With r²SCAN+rVV10, we obtain for the reaction [C4H9O]* + Ru(tmm)(CO)3 → [C4H9O]Ru(tmm)(CO)2* + CO (Ru(tmm)(CO)3 = tricarbonyl(trimethylenemethane)ruthenium) at a full inhibitor layer of butanal (bound by butanal + H* → C4H9O*; 3.0 per nm²), less one molecule per cell, on hydroxylated m-ZrO2(-111) slab carrying 4.5 bridging OH per nm² (1.33 nm² supercell) (remark: an unconfirmed saddle) a r‡(Ru–O) for the reacting atoms of 2.76 Å and a r‡(Ru–C) for the reacting atoms of 2.71 Å.
Calculations on the reaction RuO4 → RuO3* + O* at a full inhibitor layer of 3-hexyne (bound by hexyne → C6H9* + ½ H2; 2.7 per nm²), less one molecule per cell, on bare Cu(111) surface (1.48 nm² supercell) with r²SCAN+rVV10 yield a r‡(Ru–O) for the reacting atoms of 2.55 Å, a r‡(Ru–Cu) for the reacting atoms of 2.59 Å and a r‡(O–Cu) for the reacting atoms of 1.88 Å.
Calculations on the reaction [C4H10O3P]* + Ru(dmbd)(CO)3 → [C4H10O3P]Ru(dmbd)(CO)2* + CO (Ru(dmbd)(CO)3 = tricarbonyl(2,3-dimethylbutadiene)ruthenium) at a full inhibitor layer of butylphosphonic acid (bound by BuPO3H2 + OH* → PC4H10O3* + H2O; 3.4 per nm²), less one molecule per cell, on amorphous SiO2 with 4.1×10¹⁴ OH/cm² (1.45 nm² supercell) with r²SCAN+rVV10 (remark: an unconfirmed saddle; one patch of a glass that a learned potential made; the reference layer relaxed to a lower form; the slab has a lower form) yield a r‡(Ru–O) for the reacting atoms of 2.65 Å and a r‡(Ru–C) for the reacting atoms of 2.61 Å.
With r²SCAN+rVV10, we obtain for the reaction [C2H5O]* + Ru(chd)(CO)3 → [C2H5O]Ru(chd)(CO)2* + CO (Ru(chd)(CO)3 = tricarbonyl(1,3-cyclohexadiene)ruthenium) at a full inhibitor layer of ethanol (bound by EtOH → C2H5O* + ½ H2; 5.7 per nm²) on bare Ru(0001) surface (1.57 nm² supercell) a r‡(Ru–O) for the reacting atoms of 2.20 Å and a r‡(Ru–C) for the reacting atoms of 2.50 Å.